HSE run on polar o-Hf0.5Zr0.5O2 co-doped on the cation sublattice with Si (3.12%) and Ce (3.12%), no applied stress, random alloy modelled by one Hf15Zr15SiCeO64 SQS, single-domain, axis convention: 1 the longest axis, 3 parallel to P on the fluorite-referenced branch (remark: not checked against measurements) finished: piezoelectric tensor element e33 = -1.14 C/m², piezoelectric tensor element e31 = -1.87 C/m², piezoelectric tensor element e32 = -1.56 C/m², piezoelectric tensor element e15 = -0.24 C/m², piezoelectric tensor element e24 = 0.67 C/m²
r2SCAN+rVV10 run on polar o-HfO2 co-doped on the cation sublattice with Mg (3.12%) and Mo (3.12%), no applied stress, random alloy modelled by one Hf30MgMoO64 SQS, single-domain, axis convention: 1 the longest axis, 3 parallel to P on the fluorite-referenced branch (remark: not checked against measurements) finished: piezoelectric tensor element e33 = -1.47 C/m², piezoelectric tensor element e31 = -2.06 C/m², piezoelectric tensor element e32 = -1.58 C/m², piezoelectric tensor element e15 = -0.31 C/m², piezoelectric tensor element e24 = 0.66 C/m²
r²SCAN run on ZrO2 (polar orthorhombic, Pca2_1) co-doped with La on 6.25% and Sc on 6.25% of cation sites, with charge-compensating vacancies on 3.12% of the O sublattice, no applied stress, random alloy modelled by one Zr28La2Sc2O62 SQS, single-domain, axis convention: 1 the longest axis, 3 parallel to P on the fluorite-referenced branch (remark: not checked against measurements; a more distorted form of the stress-free polar phase is lower) finished: piezoelectric tensor element e33 = -1.26 C/m², piezoelectric tensor element e31 = -1.26 C/m², piezoelectric tensor element e32 = -1.66 C/m², piezoelectric tensor element e15 = -0.14 C/m², piezoelectric tensor element e24 = 0.61 C/m²
DFT-LDA run on polar o-ZrO2 co-doped on the cation sublattice with Si (3.12%) and Ti (3.12%), no applied stress, random alloy modelled by one Zr30SiTiO64 SQS, single-domain, axis convention: 1 the longest axis, 3 parallel to P on the fluorite-referenced branch (remark: not checked against measurements; the polar phase is strongly distorted; functionals disagree widely) finished: piezoelectric tensor element e33 = -3.49 C/m²